First-principles data

Formula & System & Method & Lowest optical phonon at the zone centre (negative if imaginary) [cm⁻¹] \\
\hline
cooperite (PtS) & +1.5% biaxial strain parallel to (001) & DFT (r2SCAN) & 107.8 \\